First-principles data

Task: estimate the r²SCAN+rVV10 result for Sc<sub>3</sub>C [R-3m].
Answer: density 3.08 g/cm³, energy above the convex hull of competing phases 80 meV/atom, cohesive energy 5.45 eV per atom and density of states at the Fermi level 0.71 per eV per atom

Task: estimate the RPBE result for the (331) ZrNi<sub>4</sub>Zn surface [F-43m] (spin-paired calculation).
Answer: surface energy 1.85 J/m^2

Task: estimate the r²SCAN result for Cu<sub>3</sub>(PO<sub>4</sub>)<sub>2</sub> [P-1].
Answer: density 4.44 g/cm³, energy above the convex hull of competing phases -13 meV/atom and cohesive energy 4.84 eV per atom

Q: What does r²SCAN give for HfTe<sub>4</sub> [P4/mcc]?
A: The V/N is 32.4 Å^3/atom.

Q: What does HSE06 give for Ca4AsI5 [C2/m]?
A: The computed smallest direct gap is 2.86 eV, the computed E<sub>g</sub>^SOC is 2.78 eV, the density is 3.87 g/cm³ and the energy above the convex hull of competing phases is 9 meV/atom.

Task: estimate the HSE06 with spin-orbit coupling where it matters, at 300 K result for InV<sub>3</sub>O<sub>9</sub> [C2/c].
Answer: conduction-band DOS effective mass from HSE06 5.14 mₑ

Task: estimate the r²SCAN result for SrPdSi [P2<sub>1</sub>3].
Answer: density 5.31 g/cm³, energy above the convex hull of competing phases -59 meV/atom, cohesive energy 4.33 eV per atom and density of states at the Fermi level 0.20 per eV per atom

Q: What does r²SCAN+rVV10 give for Nb<sub>5</sub>Mo [P4/mmm] (remark: 56% if the elements aren't told apart)?
A: The relative area of the most exposed facet family in the Wulff construction is 36.5 %.

Task: estimate the r²SCAN+rVV10 result for the (111) surface of SrYPd2 [P4/mmm].
Answer: work function φ 2.82 eV

Q: What does the study of adsorption in HSE06 (starting from r²SCAN's structures) give for the (001) Hf<sub>4</sub>ZrN<sub>6</sub> surface [Cmcm]?
A: The CO adsorption energy (HSE06) is -0.743 eV.

Q: What does r²SCAN give for Rh<sub>5</sub>Pt<sub>4</sub> [I4/mmm]?
A: The shear modulus is 122 GPa and the Young modulus is 319 GPa.

Q: What does PBEsol give for Mo<sub>2</sub>Si [I4/mcm]?
A: The V/N is 14.2 Å^3/atom.